Compound; Space group; System; Theory; Remark; Result
HfZrO4; Pc; N on O's site next to Sr on Hf's site, polar orthorhombic phase, Hf and Zr in alternate (001) planes, charge +1, on the O site with 2 Hf at 2.04 to 2.13 Å and 1 Zr at 2.17 Å, atom: N with 2 O at 1.46 to 1.47 Å, 1 Zr at 2.20 Å, 1 Sr at 2.41 Å and 1 Hf at 2.54 Å, part of the defect; HSE06 ΔSCF on r2SCAN geometries; such values missed their lab check; N 1s core-level binding energy shift relative to substitutional N on the O site in charge state -1 5.88 eV
GaN capped with Si3N4 on its polar surfaces; -; "N atom (bonded to 2 Si at 1.63 to 1.65 Å with an angle of 118°; 2.8 Å from the defect's centre; 3.5 Å into the amorphous Si3N4 from the interface at the Ga face (0001) of GaN) at an N vacancy (charge 0; spin moment 1 μB; 5.1 Å into the amorphous Si3N4 from the interface at the Ga face (0001) of GaN) in a stack"; HSE06 ΔSCF; "atoms' shifts narrowly missed their lab check; one small model of the interface; the mean of any spin-split line; includes a wider rearrangement of the stack; atoms move off their sites; a lower structure may be missing; includes this model's interface dipole"; N 1s core-level shift relative to the mean binding energy inside defect-free GaN -1.89 eV
metal-insulator-metal stack of monoclinic (010) HfO2 with (001) TiN electrodes; -; "N atom (bonded to 6 Ti at 2.02 to 2.15 Å; 3.0 Å from the defect's centre; 2.1 Å into the electrode from the electrode's outer plane) at C on N's site (in the electrode's outer plane) in a stack"; r2SCAN ΔSCF; "atoms' shifts narrowly missed their lab check; one small model of the interface; the stack has a lower, rebuilt form"; N 1s binding energy shift with respect to the same atom without the defect -0.06 eV
bare Si(100), with buckled dimers (p(2×2)); -; N atom (bonded to C and Ta) of intact adsorbed Ta(NtBu)(NEt2)3, coverage 0.42 per nm²; r2SCAN ΔSCF on r2SCAN+rVV10 geometries; "not checked against measurements; at best metastable, as a reacted form is lower"; "core-level N 1s binding-energy shift (relative to N bonded to C and Ta in gaseous Ta(NtBu)(NEt2)3) 0.76 eV; initial-state part of the N 1s shift (relative to N bonded to C and Ta in gaseous Ta(NtBu)(NEt2)3) 2.24 eV; final-state (screening) part of the N 1s shift (relative to N bonded to C and Ta in gaseous Ta(NtBu)(NEt2)3) -1.48 eV"